Within vdW-DF-cx, tetragonal Zr₄RhMn in I422 is found to have an electronic density of states near the Fermi level (within about 0.2 eV) of 1.097 states/eV per atom. rhombohedral In₂Ga₂SeTe₃ in R3m was studied in PBEsol, where its electronic density of states near the Fermi level (within about 0.2 eV) equals 0.368 states/eV per atom. tetragonal SrAg₄Ge₃ in P4/mmm (on the lattice of SrZn4Ge3) was studied in HSE06, where its electronic density of states near the Fermi level (within about 0.2 eV) equals 0.298 states/eV per atom. Sc4BSb2 in I4/mmm (-1% biaxial strain in the (100) plane) was studied in r2SCAN, where its electronic density of states near the Fermi level (within about 0.2 eV) equals 0.647 states/eV per atom, its strain energy equals 2.832 meV atom⁻¹ and its mean in-plane stress (negative in compression) equals -2.085 GPa. Within r2SCAN, tetragonal Sc₂Ag₂Cu₂CdIn in P4̄m2 is found to have an electronic density of states near the Fermi level (within about 0.2 eV) of 0.489 states/eV per atom, a Hill shear modulus of 34.77 GPa, an aggregate Young's modulus Y (VRH) of 93.38 GPa, an elastic constant C11 of 164.9 GPa, an elastic constant C12 of 42.04 GPa and an elastic constant C13 of 89.61 GPa. orthorhombic Sr₃C in Cmme was studied in r2SCAN, where its electronic density of states near the Fermi level (within about 0.2 eV) equals 1.022 states/eV per atom. Within r2SCAN+rVV10, cubic Hf₃VN in Pm3̄m is found to have an electronic density of states near the Fermi level (within about 0.2 eV) of 0.685 states/eV per atom. Fe5Ge in Cmmm was studied in SCAN+rVV10, where its electronic density of states near the Fermi level (within about 0.2 eV) equals 0.569 states/eV per atom, its spin polarisation in the vicinity of the Fermi level equals -40.21 % and its maximum site-projected spin moment equals 2.687 Bohr magnetons. MnPt2Co3 in C2/m (-0.75% uniaxial strain along [010]) was studied in HSE06 (remark: doubtful: the cell isn't fully relaxed), where its electronic density of states near the Fermi level (within about 0.2 eV) equals 0.350 states/eV per atom, its spin polarisation in the vicinity of the Fermi level equals -44.64 %, its maximum site-projected spin moment equals 4.175 Bohr magnetons, its strain energy equals 2.328 meV atom⁻¹ and its tension-positive uniaxial stress equals -3.406 GPa. Within PBEsol, tetragonal Ti₃VFe₄ in P4/mmm is found to have an electronic density of states near the Fermi level (within about 0.2 eV) of 0.839 states/eV per atom. Within r2SCAN-L, TiFePt2 in I4/mmm is found to have an electronic density of states near the Fermi level (within about 0.2 eV) of 0.552 states/eV per atom, a mean Fermi speed of 4.296 10⁵ m/s, a spin polarisation in the vicinity of the Fermi level of -23.56 % and a maximum site-projected spin moment of 2.776 Bohr magnetons. Hf2SnS4Te2 in P3m1 (-2.4% biaxial strain in the (0001) plane) was studied in HSE12s, where its electronic density of states near the Fermi level (within about 0.2 eV) equals 0.185 states/eV per atom. TaSiC2 in Pmm2 was studied in LDA, where its electronic density of states near the Fermi level (within about 0.2 eV) equals 0.354 states/eV per atom and its mean Fermi speed equals 3.820 10⁵ m/s. cubic CuHf in Pm3̄m was studied in PBEsol, where its electronic density of states near the Fermi level (within about 0.2 eV) equals 1.436 states/eV per atom, its mean Fermi speed equals 2.621 10⁵ m/s, its Hill shear modulus equals 29.42 GPa, its aggregate Young's modulus Y (VRH) equals 82.58 GPa, its elastic constant C11 equals 160.2 GPa and its elastic constant C12 equals 133.5 GPa. monoclinic La₃Fe₂Ge₄ in C2/m (+1.2% shear strain between [100] and [010]) was studied in PBEsol, where its electronic density of states near the Fermi level (within about 0.2 eV) equals 0.855 states/eV per atom, its spin polarisation in the vicinity of the Fermi level equals -12.49 %, its maximum site-projected spin moment equals 0.388 Bohr magnetons, its strain energy equals 0.622 meV atom⁻¹ and its τ_shear equals 0.807 GPa. FeCo2Zn in Fm-3m was studied in HISS, where its electronic density of states near the Fermi level (within about 0.2 eV) equals 0.362 states/eV per atom, its spin polarisation in the vicinity of the Fermi level equals -38.41 %, its Hill shear modulus equals 76.15 GPa, its aggregate Young's modulus Y (VRH) equals 189.2 GPa, its elastic constant C11 equals 181.7 GPa and its elastic constant C12 equals 92.60 GPa.